| formula | space group | case | theory | remark | result |
|---|---|---|---|---|---|
| CrCsSe2 | R3m | - | PBEsol+U | - | maximum spin magnetic moment on a single atom 3.335 μ_B |
| CaCo2P2 | P4/nmm | (100) surface, 11.5 Å film | DFT-PBEsol | - | DOS near EF (about ±0.2 eV) 0.630 states/eV per atom |
| Al3Fe2Ru | P4/mmm | - | DFT-PBEsol | doubtful: it relaxed to a cell whose proportions differ from the given one's by over 8% | DOS near EF (about ±0.4 eV) 0.993 states/eV per atom; electron spin polarization in an energy window around EF -45.02 %; maximum spin magnetic moment on a single atom 0.818 μ_B |
| Cu4Sc2Lu2O4Se3S | I4mm | - | hybrid DFT (HSE06) | doubtful: it includes the strain energy of another functional's geometry | formation energy referenced to the P4mm phases of LuScCu2O2Se2 and LuScCu2O2S2 3.393 meV per atom |
| TiSnO3 | P-1 | Ga incorporated on the Sn sublattice (Ga(Sn)), 1-in-6 replacement | r2SCAN+rVV10 | - | ΔE_sub 0.70 eV |
| Zr2Ti3C2N3 | C2/m | - | DFT (r2SCAN) | - | DOS near EF (about ±0.2 eV) 0.320 states/eV per atom |
| Ga6P2As3Sb | Pmm2 | In substituting for Ga (site 1 of 4), 1 in 12 | DFT (r2SCAN) | - | calculated width of the largest electronic gap close to EF 0.587 eV; calculated energy separation between the highest filled and lowest empty states 0.587 eV |
| RuOsTiSi | F-43m | - | DFT (r2SCAN) | - | cell parameter a 5.989 Å |
| Sn2Pt4YCa | P-6m2 | (11-20) surface plane, t_film = 11.3 Å | hybrid DFT (HSE06) | - | DOS near EF (about ±0.2 eV) 0.410 states/eV per atom |
| Bi6Sn3SbAs2 | C2/m | - | DFT-PBEsol | - | DOS near EF (about ±0.4 eV) 0.539 states/eV per atom |
| cristobalite-type GeO2 | P41212 | neutral missing Ge atom (v(Ge)), supercell size: 24 atoms, chemical potential limit: O-rich | DFT (LDA) | doubtful: it includes the strain energy of another functional's geometry | formation enthalpy 6.31 eV |
| NiHg2TeO6 | R-3 | Al incorporated on the Hg sublattice (Al(Hg)), 1-in-8 replacement | hybrid DFT (HSE06) | not the ground state; doubtful: the moment doesn't fit the electron count, so bands are partly filled on this k-mesh | calculated width of the largest electronic gap close to EF 1.562 eV; calculated energy separation between the highest filled and lowest empty states 0.000 eV; total spin magnetic moment of the cell 7.25 μ_B; maximum spin magnetic moment on a single atom 1.730 μ_B |
| FeCaSbO5 | C2/c | neutral missing Fe atom (v(Fe)), supercell of 32 atoms | PBEsol+DMFT | - | largest screened d-shell local moment in the paramagnetic phase 4.593 μ_B; largest unscreened (instantaneous) d-shell local moment 4.629 μ_B |
| Au3Sn3Bi | R-3 | - | SevenNet-l3i5 (machine-learned potential) | doubtful: it relaxed to a cell whose proportions differ from the given one's by over 8% | second-order elastic constant C44 7.35 GPa; Poisson's ratio (Voigt–Reuss–Hill average) 0.446; longitudinal wave velocity of the polycrystalline aggregate 2.433 km s⁻¹; polycrystalline shear wave velocity 0.762 km s⁻¹; Debye temperature ΘD from the average sound velocity 85.61 K |
| Pb3SnOs4V4Li4 | P-43m | - | SOGGA | - | mean atomic volume 15.0 Å3/atom |
| GaIn4AsSb4 | Imm2 | (100) surface plane, t_film = 9.0 Å | DFT (r2SCAN) | - | E_vac − E_CBM 3.98 eV |
| Sc6MnAs2 | - | (10-10) film, about 12 Å thick (on the ordered crystal's own axes), with Hf for the outermost Sc | DFT-PBEsol | - | calculated VBM–CBM gap 0.00 eV |
| InV4C2As | P-6m2 | - | r2SCAN+SOC | doubtful: it includes the strain energy of another functional's geometry | E_form -0.56 eV atom⁻¹ |
| AlNi12Si3 | P4/mmm | Pt incorporated on the Ni sublattice (Pt(Ni)) (site 3 of 5), 4.17% Pt doping | DFT-PBEsol | - | DOS near EF (about ±0.4 eV) 0.779 states/eV per atom |
| Pd3In7 | Im-3m | - | AM05 | - | DOS near EF (about ±0.4 eV) 0.253 states/eV per atom |
| InCo2MnN | P2/m | Sn incorporated on the In sublattice (Sn(In)), 1-in-6 replacement | MACE-MPA-0 (machine-learned potential) | not the ground state | ΔE_sub 0.00 eV |
| Ga2InAu4 | - | (10-11)-oriented film, thickness: approx. 11 Å, indexing: ordered cell, substitution: Al for outermost Ga | hybrid DFT (HSE06) | - | calculated VBM–CBM gap 0.00 eV |
| orthorhombic perovskite ZnGeO3 | - | Ga incorporated on the Zn sublattice (Ga(Zn)), 1-in-8 replacement | r2SCAN+D3(BJ)-ATM+SOC | doubtful | ΔE_sub 1.27 eV |
| Mg6ZnGa | C2/m | neutral Ga-on-Zn antisite, 32-atom cell, from the pure elements | DFT-PBEsol | - | formation enthalpy -0.12 eV |